Computed values

Task: estimate the r2SCAN+rVV10 result for hexagonal NiKSb (P6$_{3}$/mmc).
Answer: D$_{calc}$ 4.40 g/cm³, signed distance to the hull of all other phases (positive above) 247 meV atom⁻¹, E$_{coh}$ per atom 3.01 eV atom⁻¹ and total DOS at the Fermi energy 0.92 per eV per atom